DFT results

formula & space group & case & method & remark & result \\
\hline
ZnInGaO4 (indium gallium zinc oxide) & R3m, no. 160 & Mg at an interstitial site, ordered model, q = +2, n_def = 1×10²⁰ cm⁻³, without phonon-carrier scattering & PBEsol (partly with r2SCAN force constants) + T-matrix and Boltzmann transport & the same calculation in r2SCAN missed its lab check on dopants that give free carriers; the defect's scattering is probably a little low; the real, disordered material conducts heat much less well & mean phonon-defect scattering rate from the force-constant change alone (0.5 THz) 0.035 ns⁻¹; mean phonon-defect scattering rate from the force-constant change alone (1 THz) 0.55 ns⁻¹; mean phonon-defect scattering rate from the force-constant change alone (1.5 THz) 3.5 ns⁻¹ \\
zinc-blende gallium antimonide & F-43m, no. 216 & H at an interstitial site, q = -1, n_def = 1 × 10²⁰ cm⁻³, no scattering by free carriers & r2SCAN + T-matrix and Boltzmann transport & this method missed its lab check on dopants that give free carriers; the defect's scattering is probably a little low & mean phonon-defect scattering rate from the force-constant change alone (0.5 THz) 0.098 ns⁻¹; mean phonon-defect scattering rate from the force-constant change alone (1 THz) 2.9 ns⁻¹; mean phonon-defect scattering rate from the force-constant change alone (1.5 THz) 48 ns⁻¹; mean phonon-defect scattering rate from the force-constant change alone (2 THz) 51 ns⁻¹; mean phonon-defect scattering rate from the force-constant change alone (3 THz) 37 ns⁻¹ \\
zinc-blende Ge0.5Si0.5 & F-43m, no. 216 & Ir on the Ge site, ordered structure, neutral charge state with 1 unpaired electron, defect concentration 1×10²⁰ cm⁻³ & r2SCAN + T-matrix and Boltzmann transport & this method missed its lab check; leaves out scattering by the defect's spin or reorientation; the real, disordered material conducts heat much less well & mean phonon-defect scattering rate from the force-constant change alone (0.5 THz) 0.11 ns⁻¹; mean phonon-defect scattering rate from the force-constant change alone (1 THz) 2.4 ns⁻¹; mean phonon-defect scattering rate from the force-constant change alone (1.5 THz) 28 ns⁻¹; mean phonon-defect scattering rate from the force-constant change alone (2 THz) 200 ns⁻¹; mean phonon-defect scattering rate from the force-constant change alone (3 THz) 56 ns⁻¹; mean phonon-defect scattering rate from the force-constant change alone (4 THz) 53 ns⁻¹ \\
bixbyite indium(III) oxide & - & Er on the In site, In site with C2 symmetry, charge state +2, free-carrier scattering neglected, defect concentration 1 × 10²⁰ cm⁻³ & PBEsol (partly with r2SCAN force constants) + T-matrix and Boltzmann transport & the same calculation in r2SCAN missed its lab check on dopants that give free carriers; the defect's scattering is probably a little low & mean phonon-defect scattering rate from the force-constant change alone (0.5 THz) 0.093 ns⁻¹; mean phonon-defect scattering rate from the force-constant change alone (1 THz) 1.4 ns⁻¹; mean phonon-defect scattering rate from the force-constant change alone (1.5 THz) 7.3 ns⁻¹; mean phonon-defect scattering rate from the force-constant change alone (2 THz) 26 ns⁻¹; mean phonon-defect scattering rate from the force-constant change alone (3 THz) 78 ns⁻¹; mean phonon-defect scattering rate from the force-constant change alone (4 THz) 76 ns⁻¹ \\